Crystal  Symmetry  Case  Method  Calculated minimum direct band gap [eV]  experiment
BaLiAs  P-6m2  at 1.5 GPa  HSE06@PBE  1.215  -
zinc-blende AlSb  -  +1.8% shear strain between [001] and [110]  HSEsol  2.210  unstrained AlSb (zincblende, F-43m): smallest direct gap = 2.3 eV (0 K, at zone centre)